First-principles data

Crystal & Symmetry & Case & Functional & Remark & Specific surface energy [J/m2] \\
\hline
BaCa$_{2}$SbN & P6$_{3}$/mmc, no. 194 & (11-26) surface & r2SCAN & - & 0.85 \\
MgPtH & P4/mmm, no. 123 & (111) surface & r2SCAN & - & 1.07 \\
LiIn2GaAs2Se2 & P-4m2 & (114) surface & r2SCAN+rVV10 & - & 0.64 \\
Ba2ZrF8 & Pnma & (011) surface & r2SCAN+rVV10 & - & 0.63 \\
PdCu$_{3}$Zn$_{4}$ & I4/mmm, no. 139 & (116) surface & r2SCAN & perhaps lowered by a distortion & 1.39 \\
CdGa$_{2}$SnP$_{4}$ & P-42m, no. 111 & (001) surface & r2SCAN+rVV10 & - & 1.07 \\
Sr$_{2}$MgBi$_{2}$ & Cmc2$_{1}$, no. 36 & (001) surface & r2SCAN+rVV10 & may be polar & 0.66 \\
Sr4Ru3O10 & Cmce & (100) surface & r2SCAN & - & 0.71 \\
Zr$_{6}$N$_{5}$ & C2/m, no. 12 & (201) surface & r2SCAN & - & 2.00 \\
Cu$_{2}$ZrTe$_{2}$Se & C2/m, no. 12 & (20-1) surface & r2SCAN & - & 0.19 \\
BeSb2 & P41212 & (001) surface & r2SCAN & - & 0.47 \\
rhombohedral Sn$_4$Fe$_6$Tb(10$\bar{1}$1) surface & R$\bar{3}$m & - & r2SCAN & - & 1.02 \\